[PBEsol ΔSCF on r2SCAN+rVV10 geometries] bare non-crystalline InGaZnO4, surface Zn atom (bonded to 4 O; 1.6 Å below the adsorbate-free surface's top heavy atom) beside the adsorbed product of the step Ta(NMe2)5 → Ta(NMe2)4* + NMe2*, areal coverage of 0.86 per square nanometer (remark: its lab check passed, but had no case like this; one small patch, and a learned potential made the glass; its calibration, in a metal, may not carry over; the product may have lower forms): E_B(Zn 2p3/2) (adsorbate-free surface E_vac = 0, calibrated to one experimental line) = 1026.93 eV
[r2SCAN+rVV10] a-HfO2 (6.7 OH/nm²), MoCl5 adsorbed on a full inhibitor layer of ethanol (bound by EtOH + OH* → C2H5O* + H2O; 5.9 per nm²), A = 1.19 nm² per cell (remark: one patch of a glass that a learned potential made): shortest chlorine–hydrogen distance, from the molecule to an inhibitor = 2.65 Å, precursor Mo height above the top non-hydrogen atom of the undisturbed layer = -0.1 Å, net Bader charge of the adsorbed molecule = -0.19 e
[transition-state theory on optB88-vdW//r2SCAN+rVV10] a-TiO2 (4.1 OH/nm²), reaction [C6H5N]H* + Ru(EtCp)2 → [C6H5N]Ru(EtCp)* + EtCpH (Ru(EtCp)2 = bis(ethylcyclopentadienyl)ruthenium) at a full inhibitor layer of aniline (bound by aniline + OH* → C6H6N* + H2O; 2.7 per nm²), 1.46 nm² surface unit cell, gas-phase pressure of 10 Pa (remark: not checked against measurements; an unconfirmed saddle; one patch of a glass that a learned potential made; with estimated vibrations): Arrhenius E_a of the reaction from the adsorbed state at 250 °C = 2.35 eV, log10(k/s⁻¹) from the adsorbed state at 250 °C = -9.9, log10 of the back-reaction rate constant in s⁻¹ at 250 °C = 5.1, log10 of the reaction probability per surface collision at 250 °C = -15.4
[PBEsol on r2SCAN geometries] an extra Au atom in amorphous Pd78Cu6Si16, relaxed from the largest voids, mean over sites (remark: the same calculation in r2SCAN missed its lab check; a learned potential made the glass; other atoms move most in some hops; some hops end in hardly any well; single hops understate the barrier to diffusion): lowest single-hop migration barrier = 0.79 eV
[r2SCAN] Al2O3 (R-3c), corundum phase, strained along the (0001) normal, zero transverse strain: longitudinal elastic constant C_L in the small-strain limit = 509 GPa
[DD-RSH-CAM] tetragonal PbTiO3, Ta on the Ti site (remark: spin-orbit coupling matters here, and is left out; less sure for a partly filled d or f shell; this method missed its lab check): donor level (0/+) above E_v = 2.79 eV, donor level (0/+) below E_c = 1.09 eV
[harmonic transition-state theory on RPBE//rev-vdW-DF2] SiH3CH2CHCH2(a) → CH2CHCH2(a) + SiH3(a) at the Si-terminated CoSi2(111) surface: lg(k_rev/s⁻¹) at 300 °C, site-normalised, unit coverages = -4.7, log10 of the reactive sticking coefficient at 300 °C = -20.4
[rev-vdW-DF2] reaction 2 NiCp2(g) + 2 SiHCl3(g) + 2 H2(g) → Ni2Si(s) + SiCl4(g) + 4 CpH(g) + 2 HCl(g) (remark: this method missed its lab check, putting depositions too far uphill): ΔE_elec of reaction = -1.97 eV, Gibbs free energy change at 200 °C for gaseous reactants and products each at 1 bar = -2.49 eV, Gibbs free energy change at 300 °C for gaseous reactants and products each at 1 bar = -2.65 eV, Gibbs free energy change at 400 °C for gaseous reactants and products each at 1 bar = -2.79 eV
[PBEsol + defect scattering theory] ZrSi (Cmcm), off-center N on Si's site (remark: not checked against measurements): isotropic average of the dilute-limit defect resistivity per at.% = 27.8 μΩ cm per at.%
[r2SCAN + transition-state theory] interstitial H in amorphous Ga-Zn-O with an Ga/Zn atomic ratio of 1/5, averaged across sites (remark: a learned potential made the glass; not checked against measurements): common logarithm of the jump frequency in s⁻¹ for the lowest-barrier H migration step among metal cations, charge state -1, at 100 °C = 2.7, common logarithm of the jump frequency in s⁻¹ for the lowest-barrier H migration step among metal cations, charge state -1, at 250 °C = 5.7, common logarithm of the jump frequency in s⁻¹ for the lowest-barrier H migration step among metal cations, charge state -1, at 400 °C = 7.4
[TASK] YAu2Si2 (I4/mmm) (remark: not checked against measurements): total Fermi surface area, summed over both spins = 17.1 Å⁻², mean Fermi velocity v_F = 9.55 ×10⁵ m/s, density of states at the Fermi level = 0.226 states/(eV atom)
[HSE06 on r2SCAN+rVV10 geometries] a 5-layer stack of WS2 in AbA BcB CaC BcB AbA stacking, sites lettered from the bottom, anions in capitals (remark: not checked against measurements): electrostatic potential offset of layer 2 relative to layer 1 (averaged over each layer's atoms, layers labelled from the bottom) = -41.6 mV, electrostatic potential offset of layer 3 relative to layer 2 (averaged over each layer's atoms, layers labelled from the bottom) = -48.6 mV, electrostatic potential offset of layer 4 relative to layer 3 (averaged over each layer's atoms, layers labelled from the bottom) = 48.6 mV, electrostatic potential offset of layer 5 relative to layer 4 (averaged over each layer's atoms, layers labelled from the bottom) = 41.6 mV
[ωB97M-V//r2SCAN+rVV10] a-HfF4, reaction Hf* + 4 F* + 2 pyridine(g) → Hf vacancy + HfF4(py)2(g) (py = pyridine) at a top Hf atom (originally bonded to 6 F), surface area of 1.39 nm² per cell (remark: not checked against measurements; one site of one small amorphous model): ΔE_rxn per atom removed (overall reaction) = 0.77 eV
[rev-vdW-DF2] (101) surface of α-cristobalite SiO2 with 4.9 Q³ silanols/nm², band of the antisymmetric Hf-Cl stretch of Cl bonded to Hf (one mode per cell) at the reacting site before the step O-HfCl3* + NH3 → O-HfCl2(NH2)* + HCl (earlier: HfCl4 binds at O-H and loses Cl as HCl), in-plane cell area of 1.6 nm²: average bond length for the stretching mode = 2.373 Å
[ωB97X-D3(BJ)] gaseous GeH3(OH), name: hydroxygermane: shortest Ge–H bond length (central atom to ligand) = 1.528 Å, maximum Ge–H distance (central atom to ligand) = 1.538 Å, d(Ge–O) = 1.785 Å, minimum H-Ge-H angle = 110 deg, largest ∠H–Ge–H = 112 deg, θ_min(H–Ge–O) = 105 deg
[r2SCAN-D4//ωB97X-D3(BJ)] gaseous nPrNH2, name: propylamine (remark: this method's mean absolute error is over its lab check's limit): ionisation energy (vertical) = 9.02 eV
[HSE06] oxygen-vacancy–sulfur complex near the interface of an amorphous Al2O3 film on amorphous InGa3Zn2O8, z = 0.7 Å into amorphous Al2O3, with z = 0 at interface 1 (remark: one site in one model; its depth differs with its charge): net spin moment of the cell at charge +3 = 1 μB, shortest bond distance from the S atom, to a neighbouring O, charge state +3 = 1.573 Å, intrinsic atomic orbital (IAO) partial charge of S in charge state +3 = 0.43 e, peak single-atom spin from Hirshfeld population analysis, on S, in the +3 charge state = 0.60 μB
[optB88-vdW//rev-vdW-DF2] α-V2C (remark: not checked against measurements): formation energy per atom = -0.5 eV atom⁻¹ [expt.: V2C (phase not stated): formation enthalpy = -35.4 kcal/mol, or -0.512 eV/atom (298 K)]
[r2SCAN] In-Ga-O in the amorphous phase (In:Ga at. ratio 1:1), O atom (bonded to 2 In and 1 Ga; 2.95 Å from the defect) at an O vacancy holding one H (charge -1; as H on metal; the missing O was bonded to 1 In and 2 Ga; nearest metals Ga at 1.9 Å, Ga at 2.1 Å, In at 2.2 Å, In at 3.5 Å and Ga at 3.7 Å) (remark: not checked against measurements; a learned potential made the glass; metals trap two of the electrons, and in HSE06 such forms are almost never as stable as charge +1; without the cell's charged background, about 0.2 eV higher per unit of positive charge; with the core hole its sign may differ): initial-state ΔBE(O 1s) vs. the O mean in the defect-free film = 0.00 eV, initial-state oxygen 1s core-electron binding energy minus that of the same atom without the defect = -0.04 eV
[collision theory for hard spheres 5 Å across] homogeneous gas reaction InF3 + SiH3 → InF2 + SiH3F (abstraction route) (remark: not checked against measurements; no saddle was found, and the real rate may be far lower): upper bound on log10(k_∞/cm³ molecule⁻¹ s⁻¹) at 100 °C = -9.4, upper bound on log10(k_∞/cm³ molecule⁻¹ s⁻¹) at 200 °C = -9.3, upper bound on log10(k_∞/cm³ molecule⁻¹ s⁻¹) at 300 °C = -9.3, upper bound on log10(k_∞/cm³ molecule⁻¹ s⁻¹) at 400 °C = -9.2
[a mean-field microkinetic model on rev-vdW-DF2 (worse than guessing on published processes)] thermal ALD cycle Mo(C6H6)2 / purge / H2O / purge for Mo on Mo(110), doses: 10 Pa for 2 s then 100 Pa for 10 s, with 5 s purges (remark: this model missed its lab check; the model has no sink for the precursor's carbon, so any that stays limits growth; saturation is unsure, as dense layers rebuild the surface; no growth of Mo, with solid MoO2 favoured; that may be false, as this functional puts deposition too far uphill): net GPC (Mo, 200 °C) = 0.00 atoms/nm²
[r2SCAN] Os (P63/mmc), free-standing 0.81 nm diameter [2-1-10] nanowire, 10 atoms per repeat (remark: magnetic here, unlike the bulk, perhaps spuriously): mean relative bond-length change Δd/d_0 on relaxing the ideal bulk-truncated structure = -2.5 %, maximum wire width measured from nucleus to nucleus = 7.2 Å
[LAK + Boltzmann transport with a constant mean free path] LuNiGe3 (Cmmm), crystal structure from r2SCAN, cell edges c, a, b in order of increasing length (remark: the same calculation in r2SCAN missed its lab check; a component's sign depends on the scattering that is assumed; so anisotropic that a polycrystal's value can lie far from the mean): 295 K ordinary Hall coeff. (low field, B along a, − for electrons, + for holes) = -0.839 ×10⁻¹⁰ m³/C, ordinary Hall coefficient for B ∥ b and ω_cτ ≪ 1 at 295 K (R_H < 0 for electrons) = 4.80 ×10⁻¹⁰ m³/C, low-field ordinary Hall coefficient R_H at 295 K for B ∥ c = -1.42 ×10⁻¹⁰ m³/C, low-field ordinary Hall constant at 295 K, averaged over field directions (positive if hole-like) = 0.848 ×10⁻¹⁰ m³/C
[RPBE on r2SCAN+rVV10 geometries] K single atom + 2 V_S2 (adjacent columns) in free-standing 1H-MoS2 monolayer (remark: not checked against measurements): penetration barrier through the sheet from the landing site = 5.68 eV
[r2SCAN] Ga-Zn-O in the amorphous phase (Ga:Zn at. ratio 1:1), O atom (bonded to 2 Ga and 1 Zn; 2.69 Å from the defect) at an O vacancy (charge +2; the missing O was bonded to 2 Ga and 2 Zn; nearest metals Ga at 2.5 Å, Zn at 2.6 Å, Zn at 3.0 Å, Ga at 3.1 Å and Zn at 3.1 Å) (remark: not checked against measurements; a learned potential made the glass; without the cell's charged background, about 0.2 eV higher per unit of positive charge; with the core hole its sign may differ): initial-state ΔBE(O 1s) vs. the O mean in the defect-free film = 0.26 eV, initial-state oxygen 1s core-electron binding energy minus that of the same atom without the defect = 0.32 eV
[PBEsol ΔSCF on r2SCAN+rVV10 geometries] bare cubic TaN(100), distorted, C atom (bonded to 3 H and Si; one of 3 alike) of intact adsorbed SiMe3Cl, coverage 0.65 per nm² (remark: not checked against measurements; the thin slab distorts; the surface is metastable, as it has a lower form; the slab is probably too thin, so it may be 0.4 eV off; at best metastable, as a reacted form is lower; a charge-transfer final state, so the main line may lie higher): C 1s core-level shift relative to C bonded to 3 H and Si in gas-phase SiMe3Cl (adsorbate-free surface's work function added) = -0.60 eV
[transition-state theory on r2SCAN+rVV10 (no better than guessing on published processes)] Si(100)-(2×1):H with one H per dimer atom versus amorphous SiO2 with 4.1 OH nm⁻², initial uptake of TiBr4 with no inhibitor, 10 Pa precursor partial pressure (remark: this method missed its lab check on sticking probabilities; first steps on ideal surfaces, not a film's selectivity; one patch of a glass that a learned potential made; the limits are for a further step that takes 1 s or no time; the reference surface relaxed to a lower form; the slab has a lower form; this approach missed its lab check on selectivity; uptake on SiO2 is rough): lower bound on log10 of the uptake rate on hydrogen-terminated silicon relative to SiO2 at 250 °C = -14.5, lower bound on log10 of the uptake rate on hydrogen-terminated silicon relative to SiO2 at 400 °C = -11.2, lower bound on log10 of the uptake rate on hydrogen-terminated silicon relative to SiO2 at 550 °C = -9.1, log₁₀ of the H-terminated Si to SiO2 uptake-rate ratio at 250 °C (upper limit) = -9.1, log₁₀ of the H-terminated Si to SiO2 uptake-rate ratio at 400 °C (upper limit) = -7.0, log₁₀ of the H-terminated Si to SiO2 uptake-rate ratio at 550 °C (upper limit) = -5.6
[DLPNO-CCSD(T)/CBS//B3LYP-D4 plus ωB97M-V/SMD solvation] Si–C bond cleavage in the SiC or SiCO cluster model Si(OH)F2-CH2SiH3 by F⁻ in aqueous solution, 3 added explicit waters, c(etchant) = 1 mol/L, along the associative path (remark: this method missed its lab check): relative Gibbs energy of the pre-reactive complex (25 °C, separated reactants as zero) = 15.9 kJ mol⁻¹, ΔG‡(TS1) vs. separated reactants (Si–F formation, 25 °C) = 28.1 kJ mol⁻¹, free energy of the adduct intermediate relative to the isolated reactants at 25 °C = 3.7 kJ mol⁻¹, Gibbs energy of the second transition state relative to the separated reactants (Si-O forms, Si-C breaks and H transfer, 25 °C) = 148.2 kJ/mol, Gibbs free energy of the product complex relative to the separated reactants at 25 °C = -88.9 kJ mol⁻¹
[ωB97M-V//ωB97X-D3(BJ)] gas-phase dissociation AuCl(PMe3)⁺ → Au(PMe3)⁺ + Cl (remark: not checked against measurements): energy change on dissociation at 0 K = 1.35 eV
[r2SCAN] a regular Si-Si bond near the interface of Si4O5N2 on Si(001), 1.0 Å into the Si from interface 1, at a site bonded to 1 O + 3 Si, Fermi level at the VBM of Si (remark: one site in one model; not checked against measurements): charge-state +2 formation energy measured from the as-built neutral site = 1.62 eV, charge-state 0 formation energy measured from the as-built neutral site = 0.00 eV
[LDA on r2SCAN+rVV10 geometries] substitutional W on the Nb site at the 180° (11-20) domain wall of LiNbO3 (R3c), Y-type domain wall, defect charge +1, position (0, 0, 0) referred to the paraelectric parent's rhombohedral cell, one defect per 82 Å² in the wall plane (remark: not checked against measurements; uncorrected for its images' field, which can attract the wall): defect–wall interaction energy, with attraction counted as positive = -0.004 eV, magnitude of ΔE between the domains on either side of the wall = 0.000 eV
[ωB97X-D3(BJ)] gas-phase reaction Ru(cymene) + Si(NH2)4 → RuH(NHSi(NH2)3)(cymene), second reactant: a molecular model of an amino group; surface modeled: silicon nitride; cymene: p-cymene: d(H–N) of the reacting bond in the second reactant = 1.01 Å, H-N Mayer BO (reacting bond, reactant 2) = 0.95